Simulation summary

When a surface Ru atom (bonded to O and 9 Ru, and to 2 C of the adsorbate; 1.1 Å below the adsorbate-free surface's top heavy atom) beside intact adsorbed C2H2 on Ru(0001), with a quarter layer of O in hcp hollows (2×2) (coverage 0.99 per nm²) is calculated with r2SCAN ΔSCF on r2SCAN+rVV10 geometries, the binding energy of the Ru 3d5/2 photoemission line (zero at the Fermi level, calibrated using one measured line) is 280.30 eV, the Ru 3d5/2 CLS relative to the substrate component is 0.31 eV, the initial-state component of the Ru 3d5/2 binding energy shift with respect to the substrate line is 0.26 eV and the relaxation contribution to the Ru 3d5/2 chemical shift with respect to the substrate peak is 0.05 eV.